Computed values

MoO(OH)₃(H₂O) + C₆H₈O₇ = MoO(C₆H₅O₇)(H₂O)₂ + 2 H₂O (aqueous), ligand, in any protonation state: citrate / r²SCAN-D4/SMD//B3LYP-D4 with no outer waters (remark: not checked against measurements, and ωB97M-V/SMD's mean absolute error on binding constants is 9.3 log units) / log K_eq at 25 °C: 5.4
SiO₂/Si₀.₇₅Ge₀.₂₅(001) strained to Si, Si dangling bond (backed by two Si and one Ge, a model of the Pb1 centre) with added NH2 near the interface, 1.0 Å into the Si0.75Ge0.25 from interface 1 / r2SCAN (remark: one site in one model; the site was built around H, so may be tight; a lower structure may be missing; the passivant also bonds to other atoms; its depth differs with its charge; not checked against measurements) / reaction energy for passivation exchanging atoms with gas-phase N₂ and H₂, Fermi level at mid-gap of Si₀.₇₅Ge₀.₂₅, exothermic negative: -2.18 eV / reaction energy for defect + NH₃ → passivated defect + 1/2 H₂ (negative if exothermic), Fermi level at midgap of Si₀.₇₅Ge₀.₂₅: -1.19 eV
interstitial H in amorphous In-Ga oxide (In:Ga = 1:2), 180-atom sample no. 2 / HSE06 (remark: a learned potential made the glass; the activation energy is too high, to judge by measurements) / percolation threshold energy for long-range hopping above the most stable site, charge state +1: 1.19 eV
HfZrO4 (Pc), N on O's site next to W on Hf's site, polar orthorhombic phase, Hf and Zr in alternate (001) planes, charge +3, on the O site with 2 Hf at 2.04 to 2.13 Å and 1 Zr at 2.17 Å / r2SCAN / QTAIM charge of a single Zr atom 3.3 Å away from the defect centre: 2.67 e / QTAIM charge of a single O atom 3.5 Å away from the defect centre: -1.33 e / QTAIM charge of a single Hf atom 3.6 Å away from the defect centre: 2.66 e / QTAIM charge of a single Zr atom 3.6 Å away from the defect centre: 2.70 e / QTAIM charge of a single O atom 3.7 Å away from the defect centre: -1.32 e / QTAIM charge of a single O atom 3.8 Å away from the defect centre: -1.35 e
Si₂H₆* + Br* → SiH₃SiH₂* + HBr* on Mo₃Si(110) (Si termination, precovered with 7.4 Br per nm²), 1.35 nm² cell / rev-vdW-DF2 (remark: this method missed its lab check on clean surfaces' barriers; the layer rearranges into a higher form than its reference, and a lower one may exist; the barrier may be too low, as DFT didn't follow the whole path; it binds differently on the clean surface) / difference in gas-referenced transition-state energy between the covered and clean surfaces (covered − clean): 2.86 eV
SiO₂ (amorphous, surface OH: 4.1 nm⁻²), band of the antisymmetric deformation of CH3 bonded to Si (4 modes per cell) at the reacting site after the step O-H* + SiMe3(NEt2) → O-SiMe2(NEt2)* + CH4, 1.5 nm² cell / r²SCAN+rVV10 (remark: such values missed their lab check in r2SCAN+rVV10; one small patch, and a learned potential made the glass; the product may have lower forms) / ω_harm (lowest mode of the band): 1429 1/cm / upper end of the band's harmonic frequency range: 1445 1/cm
gaseous B(SiH3)2, name: bis(silyl)boron / binary-encounter-Bethe (BEB) theory on G0W0 levels//ωB97X-D3(BJ) (remark: not checked against measurements) / total electron impact ionisation cross-section at 50 eV: 11.8 Å² / total electron impact ionisation cross-section at 70 eV: 11.7 Å² / total electron impact ionisation cross-section at 100 eV: 10.8 Å² / total electron impact ionisation cross-section at 200 eV: 7.88 Å² / total electron impact ionisation cross-section at 500 eV: 4.33 Å² / total electron impact ionisation cross-section at 1000 eV: 2.56 Å²
non-crystalline In–Ga–Zn oxide with [In]:[Ga]:[Zn] = 1:2:1, O atom (bonded to 2 In and 1 Ga; 3.83 Å from the defect) at interstitial H (charge -1; as a hydroxyl; nearest metals Ga at 2.3 Å, Ga at 2.3 Å, Zn at 2.8 Å, Zn at 3.0 Å and In at 3.0 Å) / r2SCAN (remark: such values missed their lab check; a learned potential made the glass; metals trap two of the electrons, and in HSE06 such forms are almost never as stable as charge +1; includes a lasting rearrangement of the glass) / ¹⁷O QCC (C_Q): 3.77 MHz / electric field gradient asymmetry parameter: 0.39
Ga₂O₃ in the amorphous phase, O atom (neighbours Ga at 1.86 Å (which has 4 O), Ga at 1.87 Å (4 O), Ga at 1.90 Å (4 O)), defect-free, quenched sample 7, 1 eV broadening, energy scale calibrated to ZnO's measured peak / r²SCAN with half a core hole (remark: not checked against measurements; a learned potential made the glass) / X-ray absorption cross-section σ at O K-edge peak 1 of 2: 0.93 Mb / O K-edge XAS peak cross-section (peak 2 of 2): 1.55 Mb
amorphous Ga-Zn-O with Ga:Zn = 1:1, O atom (bonded to 4 Zn; 2.88 Å from the defect) at an O vacancy holding one H (charge -1; as H on metal; the missing O was bonded to 2 Ga and 2 Zn; nearest metals Ga at 1.1 Å, Ga at 1.7 Å, Zn at 2.3 Å, Zn at 2.4 Å and Zn at 3.5 Å) / HSE06 on r²SCAN geometries (remark: such values missed their lab check; a learned potential made the glass; metals trap two of the electrons; the sign means little, as η is near 1) / ¹⁷O QCC (C_Q): 2.85 MHz
single C atom on freestanding pristine 1L h-BN / r²SCAN+rVV10 (remark: bonds of the sheet break open; a trap on the path costs more to leave; the atom probably desorbs more easily than it passes; assumes that the spin changes freely) / zero-point energy correction to the permeation barrier from the adsorption site: 0.07 eV
corundum (aluminum(III) oxide), vanadium incorporated on the aluminum sublattice, neutral, 2 unpaired electrons, averaged over directions / r²SCAN + T-matrix and Boltzmann transport (remark: this method missed its lab check; leaves out scattering by the defect's spin or reorientation) / phonon thermal conductivity at room temperature and a defect density of 1 × 10¹⁷ cm⁻³: 39.5 W m-1 K-1 / 300 K lattice thermal conductivity at a defect density of 1E18 cm-3: 39.5 W m-1 K-1 / 300 K lattice thermal conductivity at a defect density of 1E19 cm-3: 39.1 W m-1 K-1 / κ_latt(300 K) at a defect concentration of 1×10²⁰ cm⁻³: 36.0 W m-1 K-1 / phonon thermal conductivity at room temperature and a defect density of 1 × 10²¹ cm⁻³: 25.1 W m-1 K-1
zinc-blende GaAs (F-43m), interstitial Rh, in its lowest form at each charge / DD-r²SCAN / defect relaxation volume for q = 0: 10.0 Å³ / min. slope of formation energy vs. (001) biaxial tensile strain across orientational variants of the defect, charge 0: -85 meV/% / largest (most positive or least negative) strain derivative of the formation energy among defect orientations, (001) biaxial tension, q = 0: 8 meV/% / rate of change of the formation energy with uniaxial-stress tensile strain along [110], q = 0, lowest value over orientations: -42 meV/% / strain derivative of the defect formation energy for uniaxial stress along [110] (tensile strain positive), charge state 0, maximum over defect orientations: 16 meV/%
nitrided SiO2 on the polar faces of 4H-SiC, Si atom (bonded to 4 O at 1.61 to 1.75 Å; 2.5 Å from the defect's centre; 4.6 Å into the amorphous SiO2 from the interface at the Si face (0001) of 4H-SiC) at an O vacancy (charge +1; spin moment 1 μB; 5.4 Å into the amorphous SiO2 from the interface at the C face (000-1) of 4H-SiC) in a stack / PBEsol ΔSCF on HSE06 geometries (remark: atoms' shifts narrowly missed their lab check; one small model of the interface; the carrier is trapped on other atoms nearby; the frozen core made Si's shifts 12% too large in test molecules) / final-state (screening) contribution to the Si 2p binding energy shift relative to the same atom in the defect-free structure: -0.17 eV
monoclinic hafnium(IV) oxide (P2₁/c), complex of sulfur incorporated on the oxygen sublattice and tin incorporated on the hafnium sublattice (S_O–Sn_Hf), charge -2, on the O site with 3 Hf at 2.04 to 2.14 Å / r2SCAN (remark: such values missed their lab check) / defect-induced change in the 1s binding energy of one oxygen atom 2.3 Å from the center of the defect (initial-state model, relative to the perfect crystal): -0.44 eV / defect-induced change in the 1s binding energy of one oxygen atom 2.4 Å from the center of the defect (initial-state model, relative to the perfect crystal): -0.77 eV / defect-induced change in the 1s binding energy of one oxygen atom 2.5 Å from the center of the defect (initial-state model, relative to the perfect crystal): -0.91 eV / defect-induced change in the 1s binding energy of one oxygen atom 2.7 Å from the center of the defect (initial-state model, relative to the perfect crystal): -0.62 eV / defect-induced change in the 1s binding energy of one oxygen atom 3.0 Å from the center of the defect (initial-state model, relative to the perfect crystal): -0.49 eV / initial-state O 1s ΔBE referenced to the defect-free host (1 atom, distance to defect center 3.5 Å, algebraic minimum over 2 nonequivalent sites at that distance): -0.67 eV
bare Ta(110), surface Ta atom (bonded to 2 H and 10 Ta, and to 2 C of the adsorbate; 0.2 Å above the adsorbate-free surface's top heavy atom) beside reacted C2H4 (split into C2H2 (on Ta) and 2 × H (on Ta)), coverage 0.81 per nm² / r²SCAN on r²SCAN+rVV10 geometries (remark: other products may be lower) / atoms-in-molecules (AIM) charge on Ta in the ground state: 0.72 e / atoms-in-molecules (AIM) charge on Ta with the core vacancy present and its charge counted: 0.01 e
orthorhombic nickel monosilicide (NiSi) (Pnma), MnP-type structure, axes b < a < c, in hydrostatic tension / PBEsol (remark: not well converged with the k-mesh, so an early peak may not be real) / negative pressure −P at an average linear strain of 0.8%: 4.10 GPa / negative pressure −P at an average linear strain of 2%: 9.40 GPa / negative pressure −P at an average linear strain of 4%: 16.4 GPa / negative pressure −P at an average linear strain of 6%: 21.2 GPa
the reaction CCCHCO* → CHCC* + CO* on Rh(100) / optB88-vdW//rev-vdW-DF2 (remark: the same calculation in rev-vdW-DF2 missed its lab check) / energy barrier for the surface reaction from the adsorbed initial state: 0.53 eV
(101̄0) surface of AlN with one OH group bonded to each outermost aluminum and one hydrogen atom to each outermost nitrogen, band of the antisymmetric Mo-O stretch of O bonded to Mo (mixed with the bend of NH bonded to three Al; one mode per cell) at the reacting site after the step O-H* + MoO2Cl2 → O-MoO2Cl* + HCl, 0.9 nm² cell / r²SCAN+rVV10 (remark: the product may have lower forms) / ν̃_harm: 968 1/cm / harmonic wavenumber ν̃ of the deuterated analogue (D instead of H): 963 1/cm
amorphous Al2O3 on amorphous In3GaZn2O8, Al atom (bonded to 3 O at 1.71 to 1.77 Å and 1 N at 1.91 Å; bonded to the added N; 0.4 Å into the amorphous Al2O3 from the interface) at an O vacancy with added N (charge +3; spin moment 2 μB; 1.1 Å into the amorphous In3GaZn2O8 from the interface) in a stack / HSE06 (remark: one small model of the interface; includes a wider rearrangement of the stack; atoms move off their sites) / ground-state Al partial charge from intrinsic atomic orbitals: 1.30 e
dissociation of adsorbed CH₃CH₂OH into adsorbed CH₃CHOH and H on CO-precovered Ir(111) (7.8 CO per nm²), 1.03 nm² cell / RPBE//rev-vdW-DF2 (remark: the layer rearranges into a higher form than its reference, and a lower one may exist; the reactant is unbound in this method, so this means little) / energy barrier for the surface reaction from the adsorbed initial state: 1.45 eV
tetragonal ordered Ga₀.₅Al₀.₅Sb (P4̄m2), nickel incorporated on the aluminum sublattice (Ni_Al), an ordered alloy / r²SCAN+rVV10 / nearest-neighbour distance d_NN of Ni (neighbour: Sb), charge 0: 2.50 Å / off-center distance of the Ni dopant, charge state 0: 0.06 Å / nearest-neighbour distance d_NN of Ni (neighbour: Sb), charge -1: 2.48 Å / off-center distance of the Ni dopant, charge state -1: 0.10 Å / nearest-neighbour distance d_NN of Ni (neighbour: Sb), charge -2: 2.46 Å / off-center distance of the Ni dopant, charge state -2: 0.06 Å
elemental silicon (Si), complex of a silicon vacancy and lithium at an interstitial site (V_Si–Liᵢ), charge +1, spin 1, about C3v symmetry, nucleus: Si with 3 Si at 2.35 to 2.36 Å, 3.93 Å from the atom with the most spin / PBEsol on HSE06 geometries / Voronoi spin population of the atom: -0.008 electrons
an O vacancy with added N near the interface of monoclinic HfO2(001) on amorphous SiO2, 0.6 Å into the amorphous SiO2 from interface 1 / HSE06 (remark: one site in one model; its depth differs with its charge; this method missed its lab check) / isotropic hyperfine coupling constant A_iso of the 14N nucleus with the most spin density, charge state +2: 34.6 MHz
H2O adsorbed on Al/Co-terminated CoAl(110) precovered with 13.2 O per nm², 0.91 nm² cell / rev-vdW-DF2 (remark: the surface itself rearranges; the layer rearranges into a higher form than its reference, and a lower one may exist; may include a further rebuilding of the surface) / minimum adsorbate–surface O–Al distance: 1.89 Å / O–H bond length in the adsorbate: 1.02 Å
MoSi2 (I4/mmm), cleavage through a sheet of interstitial H in the (001) plane, C11b structure, 2.44 H per nm² or 1 per 4 primitive cells of the plane, neutral cell, cut between atomic planes 1.33 Å apart, with Si outermost on both sides / r2SCAN / normal traction T_n at rigid opening δ = 0.25 Å: 27.2 GPa / normal traction T_n at rigid opening δ = 0.45 Å: 34.3 GPa / normal traction T_n at rigid opening δ = 0.57 Å: 35.3 GPa / normal traction T_n at rigid opening δ = 0.65 Å: 35.0 GPa / normal traction T_n at rigid opening δ = 0.9 Å: 31.1 GPa / normal traction T_n at rigid opening δ = 1.4 Å: 16.9 GPa
MgO (Fm-3m), Cu on Mg's site, charge +1, spin 1, about Oh symmetry, nucleus: O with 1 Cu at 2.03 Å and 5 Mg at 2.11 to 2.21 Å, 2.03 Å from the atom with the most spin, mean of 6 alike / HSE06 / smallest-magnitude principal value of the ¹⁷O hyperfine tensor: -7.63 MHz / oxygen-17 hyperfine interaction tensor eigenvalue with the middle absolute value: -7.63 MHz / largest-magnitude principal value of the ¹⁷O hyperfine tensor: -48.5 MHz / core contribution to the ¹⁷O Fermi contact term: 10.7 MHz
amorphous In-Zn-O with In:Zn = 2:1, O atom (bonded to 3 In and 1 Zn; 3.41 Å from the defect) at an O vacancy holding two H (charge 0; as two H on metals; the missing O was bonded to 1 In and 2 Zn; nearest metals Zn at 2.0 Å, In at 2.1 Å, Zn at 2.3 Å, In at 3.4 Å and In at 3.4 Å) / HSE06 on r²SCAN geometries (remark: such values missed their lab check; a learned potential made the glass) / ¹⁷O QCC (C_Q): 3.30 MHz
aqueous-phase Zr–O bond breaking by the HF₂⁻ anion in zirconium silicate modeled by the ZrF₃-OSi(OH)₃ cluster, 3 further explicit waters, etchant at 1 mol/L, a path on which the metal first binds the new group / PBE0-D3(BJ)/SMD//B3LYP-D4 (remark: this method missed its lab check; the metal has fewer neighbors than in many solids, so may react far more easily than its film; the metal may hold too few waters; ωB97M-V's barriers on metals are below measured ones; forms with a further bridge, which can be much lower, were left out) / maximum Gibbs energy rise from the reactants or any minimum to a later transition state at 25 °C: 45.3 kJ/mol / lg(k/s⁻¹) per bond from Eyring theory at 25 °C and c(etchant) = 1 mol/L: 4.8
antiferrodistortive strontium titanium trioxide, silver incorporated on the titanium sublattice (Ag_Ti), charge -1, spin 1, about C1 symmetry, nucleus: O with 2 Ti at 1.93 to 1.98 Å and 2 Sr at 2.61 to 2.67 Å, 5.85 Å from the atom with the most spin, mean of 2 alike / HSE06 (remark: some of the distortion may be the host's own) / a_iso(¹⁷O): -2.75 MHz / axial component of the ¹⁷O hyperfine tensor, (A∥ − A_iso)/2: -0.95 MHz / oxygen-17 quadrupole coupling constant (QCC): -1.09 MHz / asymmetry parameter η: 0.14 / Voronoi spin population of the atom: 0.011 electrons / net s-electron spin within the atom's projector augmented-wave sphere: 0.001 electrons
non-crystalline In–Ga–Zn oxide with [In]:[Ga]:[Zn] = 3:1:1, O atom (bonded to 2 In and 1 Ga at 1.83 to 2.08 Å), defect-free, quenched sample 5 / r2SCAN (remark: such values missed their lab check; a learned potential made the glass) / ¹⁷O QCC (C_Q): 5.33 MHz / electric field gradient asymmetry parameter: 0.50
CO2 adsorbed on bare GaN(10-10), coverage 1.01 per nm², intact / RPBE-D3//r²SCAN+rVV10 (remark: not checked against measurements) / adsorption energy E_ads (negative = exothermic): -1.29 eV